According to r2SCAN+D3(BJ), C9H5N (space group P-1) (at p = 0.5 GPa) has an a-axis lattice constant of 3.689 Å, a b lattice parameter of 8.651 Å, a c lattice constant of 10.10 Å, a ρ of 1.358 g/cm³, a ⟨d_NN⟩ of 1.147 Å and a minimum distance from C to its nearest neighbors of 1.080 Å.
According to r2SCAN, NbHf3O8 (space group Cmmm) (uniaxial strain ∥ [001]: +2%) has an a-axis lattice constant of 7.052 Å, a b lattice parameter of 10.04 Å, a c lattice constant of 3.634 Å, a ρ of 9.758 g/cm³, a ⟨d_NN⟩ of 2.168 Å and a minimum distance from Nb to its nearest neighbors of 2.160 Å.